We ran HSE on a defect pair of a native O interstitial and substitutional Zr on the Ga site in beta-Ga₂O₃ (energetically preferred configuration in each charge state) (remark: not checked against measurements) and found that its (+1/-1) charge transition level above the VBM at -1.5% hydrostatic volume change is 2.456 eV, its (+1/-1) charge transition level above the VBM at +1.5% hydrostatic volume change is 2.396 eV, its (+1/-1) charge transition level above the VBM at -2% biaxial strain in the (001) plane is 2.507 eV, its (+1/-1) charge transition level above the VBM at +2% biaxial strain in the (001) plane is 2.230 eV, its Fermi level above EV at which the stable charge state changes between +1 and -1, at -1% strain under uniaxial stress along [100] is 2.439 eV and its Fermi level above EV at which the stable charge state changes between +1 and -1, at +1% strain under uniaxial stress along [100] is 2.408 eV. When the reaction Cd(OCH3)* + F* + CH3OH(g) → Cd(OCH3)2* + HF(g) at a top Cd atom (originally bonded to 7 F) on CdF2(111) (1.50 nm² cell) is calculated with r2SCAN+rVV10 (remark: not checked against measurements; a state may be metastable), the reaction energy of the ligand's uptake is 0.33 eV. We ran LAK on r2SCAN geometries on a Zn atom (bonded to 4 O; 3.57 Å from the defect) at an O vacancy with one H 2.5 Å away (charge -1; as H on metal; the missing O was bonded to 1 Ga and 2 Zn; the metals nearest to the vacant site are Zn at 1.3 Å, Ga at 1.7 Å, Ga at 2.8 Å, Zn at 2.9 Å and Zn at 3.4 Å) in amorphous phase of In-Ga-Zn-O with 1:3:6 cation stoichiometry (remark: such values missed their lab check; a learned potential made the glass; metals trap two of the electrons, and in HSE06 such forms are almost never as stable as charge +1) and found that its electric quadrupole interaction constant C_Q(⁶⁷Zn) is -13.7 MHz. When the band of the antisymmetric C-H stretch of CH2 bonded to Al and C (mixed with the antisymmetric C-H stretch of CH3 bonded to C; one mode per cell) at the reacting site after the step O-H* + AlEt3 → O-AlEt2* + C2H6 on hydroxylated monoclinic HfO2(-111), with 2.3 terminal OH and 2.3 bridging OH per nm² (1.3 nm² cell) is calculated with GGA-PBEsol (remark: not checked against measurements; the product may have lower forms; rough, from few k-points), the IR intensity per cell summed over both in-plane directions is 2.3 km/mol. When an O atom (bonded to 2 Ga and 1 Zn; 2.96 Å from the defect) at an O vacancy (charge 0; the missing O was bonded to 1 Ga and 3 Zn; nearest metals Zn at 1.6 Å, Ga at 1.6 Å, Zn at 1.8 Å, Ga at 3.0 Å and Zn at 3.0 Å) in amorphous Ga-Zn oxide (Ga:Zn = 1:1) is calculated with r²SCAN (remark: such values missed their lab check; a learned potential made the glass), the C_Q (e²qQ/h) of ¹⁷O is 6.29 MHz and the electric-field-gradient (EFG) asymmetry η is 0.51. We ran rev-vdW-DF2 on the HF* dissociation step to F* + H* on IrAl(110), Al/Ir termination, 11.7 F per nm² precoverage (lateral cell area: 1.02 nm²) (remark: this method missed its lab check on clean surfaces' barriers; the surface itself rearranges; the layer rearranges into a lower form than its reference; the layer has a lower arrangement that the search missed; counts from the reactant's rearranged layer; the top may be too high, as its layer is in a higher form than the reactant's; may include a further rebuilding of the surface) and found that its activation barrier relative to the adsorbed reactant is 0.64 eV. When an ordered monolayer of the carboxylic acid C13H23F3O2 (R-COOH → RCOO* + ½ H2, R = 12,12,12-trifluorododecyl) on bare Ir(111) surface is calculated with BEEF-vdW on rev-vdW-DF2 geometries (remark: this kind of calculation missed its lab check), the SAM packing density with the lowest energy per adsorbate (3.14 vs 3.93 vs 4.49) is 3.14 molecules/nm². We ran binary-encounter-Bethe (BEB) theory on Hartree-Fock orbitals with an ωB97M-V threshold on gaseous Fe(CO)4(PF3) (name: tetracarbonyl(trifluorophosphine)iron) (remark: not checked against measurements; its ionization threshold is unsure) and found that its σ_ion (total, electron impact, 10 eV) is 0.148 Å², its σ_ion (total, electron impact, 12 eV) is 0.435 Å², its σ_ion (total, electron impact, 15 eV) is 0.922 Å², its σ_ion (total, electron impact, 20 eV) is 2.48 Å², its σ_ion (total, electron impact, 30 eV) is 7.68 Å² and its σ_ion (total, electron impact, 50 eV) is 13.6 Å².